DFT results

The etch step (*GeH)(*Si)2SiH + HF(g) → (*GeH)(*Si)SiHF + *SiH (HF breaking the Si-Si back bond) on Si0.5Ge0.5(100)-(2×1), with one H on each dimer atom (at the Si that starts bonded to H at 1.49, Si at 2.35, Si at 2.36 and Ge at 2.46 Å, whose 2.36 Å bond breaks, 1.22 nm² cell) was studied in transition-state theory on r2SCAN+rVV10 (remark: this method missed its lab check on barriers; one random arrangement of the alloy), where its log10 of the rate of crossing the barrier in s⁻¹ (from the gas at 1 Torr, per free site, 25 °C) equals -18.0, its log10 of the rate of crossing the barrier in s⁻¹ (from the gas at 1 Torr, per free site, 250 °C) equals -8.8, its log10 of the rate of crossing the barrier in s⁻¹ (from the gas at 1 Torr, per free site, 600 °C) equals -3.8, its log10 of the rate constant of crossing the barrier in s⁻¹ (from the adsorbed state, 25 °C) equals -12.7 and its log10 of the rate constant of crossing the barrier in s⁻¹ (from the adsorbed state, 250 °C) equals -2.1.
The etch step (*O)2SiF2 + HCl(g) → (*O)SiClF2 + *OH (HCl breaking the Si-O back bond; once the site has reacted with 1 HF) on a-SiO₂, surface OH number density = 4.1 per nm² (at a site where one Si atom starts bonded to F at 1.57, F at 1.57, O at 1.61, O at 1.61 Å, 1.45 nm² cell) was studied in transition-state theory on ωB97M-V//r2SCAN+rVV10 with a CCSD(T) cluster correction (remark: r2SCAN+rVV10 missed its lab check on barriers; one patch of a glass that a learned potential made; one site of one small amorphous model; the surface is metastable, as it has a lower form), where its log10 of the rate of crossing the barrier in s⁻¹ (from the gas at 1 Torr, per free site, 25 °C) equals -19.4, its log10 of the rate of crossing the barrier in s⁻¹ (from the gas at 1 Torr, per free site, 250 °C) equals -10.3, its log10 of the rate of crossing the barrier in s⁻¹ (from the gas at 1 Torr, per free site, 600 °C) equals -5.5, its log10 of the rate constant of crossing the barrier in s⁻¹ (from the adsorbed state, 25 °C) equals -15.5, its log10 of the rate constant of crossing the barrier in s⁻¹ (from the adsorbed state, 250 °C) equals -3.8 and its log10 of the rate constant of crossing the barrier in s⁻¹ (from the adsorbed state, 600 °C) equals 2.4.